Task: estimate the DFT-r2SCAN result for Ag3Sc3ZrSe8 (space group R-3m).
Answer: E_f -1.31 eV/atom

Task: estimate the DFT-r2SCAN result for Cu3RhF8 (space group C222).
Answer: E_f -1.65 eV/atom

Q: What does DFT-r2SCAN give for Ac1 B12 H12 (space group P31c, No. 159)?
A: The E_f is -0.30 eV/atom.

Q: What does r2SCAN+rVV10 give for ReH₇C₂O₅ (space group P1̄, No. 2)?
A: The E_f is -0.81 eV/atom.

Task: estimate the r2SCAN+U result for C1 Cr1 Na1 O7 P1 (space group P2₁, No. 4).
Answer: E_f -2.06 eV/atom

Q: What does DFT-r2SCAN give for Al4 Ca1 Ir2 Ni1 (space group R3̄m, No. 166)?
A: The E_f is -0.74 eV/atom.

Task: estimate the DFT-r2SCAN result for Ga2 O18 Se6 Sr3 (space group R3̄c, No. 167).
Answer: E_f -1.70 eV/atom

Q: What does DFT-r2SCAN give for Ca1 H4 O8 P2 (space group P1̄, No. 2)?
A: The E_f is -2.02 eV/atom.
As measured, it has a formation enthalpy of -3104.1 kJ/mol (298 K).

Q: What does DFT-r2SCAN give for BaPtGaSn2 (space group I4mm)?
A: The E_f is -0.74 eV/atom.

Q: What does DFT-r2SCAN give for H26 Mg7 Sr6 (space group C2/m, No. 12)?
A: The E_f is -0.47 eV/atom.

Q: What does DFT-r2SCAN give for CuHfSn2S5 (space group Cmc21)?
A: The E_f is -0.82 eV/atom.

Q: What does DFT-r2SCAN give for As2 Na1 Nb1 O7 (space group P1, No. 1)?
A: The E_f is -1.94 eV/atom.

Q: What does r2SCAN+U+rVV10 give for Cs2CrBr2Cl2 (space group Cmce)?
A: The E_f is -1.81 eV/atom.

Q: What does DFT-r2SCAN give for Ba3 O9 Te2 Zn1 (space group P3̄m1, No. 164)?
A: The E_f is -2.08 eV/atom.

Task: estimate the DFT-r2SCAN result for Ir3 Mn1 V2 (space group Cmmm, No. 65).
Answer: E_f -0.55 eV/atom

Task: estimate the r2SCAN+U result for Na3Ag3CuF8 (space group C2/m).
Answer: E_f -2.02 eV/atom

Q: What does DFT-r2SCAN give for Ca2Pd4ZnGe3 (space group P-4m2)?
A: The E_f is -0.70 eV/atom.

Task: estimate the r2SCAN+rVV10 result for Y3ZrSb5 (space group P63/mcm).
Answer: E_f -1.05 eV/atom

Q: What does r2SCAN+U give for La2BiNiO6 (space group P21/c)?
A: The E_f is -2.47 eV/atom.

Q: What does r2SCAN+U give for Cs1 O6 Pu1 Ru1 (space group Imma, No. 74)?
A: The E_f is -1.98 eV/atom.

Task: estimate the DFT-r2SCAN result for In1 Ir1 Pt1 Sc1 (space group I4̄m2, No. 119).
Answer: E_f -0.88 eV/atom

Task: estimate the r2SCAN+rVV10 result for C₃₄H₃₀N₄O₁₂ (space group P1̄, No. 2).
Answer: E_f -0.35 eV/atom

Q: What does r2SCAN+rVV10 give for Rb2CuI2Cl2 (space group Cmce)?
A: The E_f is -1.39 eV/atom.

Q: What does DFT-r2SCAN give for La3Ru2Ag (space group P4/mmm)?
A: The E_f is -0.22 eV/atom.

Q: What does DFT-r2SCAN give for N1 S1 Sc2 (space group R3̄m, No. 166)?
A: The E_f is -2.11 eV/atom.

Task: estimate the r2SCAN+rVV10 result for Bi1 Nb3 Te3 (space group P6₃/m, No. 176).
Answer: E_f -0.39 eV/atom

Task: estimate the DFT-r2SCAN result for Ba2BiZnO6 (space group Fm-3m).
Answer: E_f -1.90 eV/atom

Task: estimate the DFT-r2SCAN result for N1 Sc3 Zn1 (space group Cmmm, No. 65).
Answer: E_f -1.03 eV/atom

Q: What does DFT-r2SCAN give for Co3 N5 Sr3 (space group P1̄, No. 2)?
A: The E_f is -0.44 eV/atom.

Task: estimate the r2SCAN+rVV10 result for Rb2 Se3 V1 (space group C2/m, No. 12).
Answer: E_f -1.24 eV/atom

Q: What does DFT-r2SCAN give for YMg5Pd6 (space group P2/m)?
A: The E_f is -0.73 eV/atom.

Q: What does DFT-r2SCAN give for V3MoRu (space group C2/m)?
A: The E_f is -0.30 eV/atom.